DFT results

clean Ge(100)-p(2×2) with buckled dimers, surface Ge atom (bonded to 3 Ge, and to N of the adsorbate; 0.6 Å below the adsorbate-free surface's top heavy atom) beside intact adsorbed HNMe2, coverage 0.78 per nm² by HSE06 ΔSCF on r2SCAN+rVV10 geometries (remark: a 3p hole stands in for the 3d one) → Ge 3d5/2 core-level binding energy (CLBE, from the surface's pre-adsorption vacuum level, aligned to one measured peak) 34.22 eV, Ge 3d5/2 CLS relative to the substrate component 0.40 eV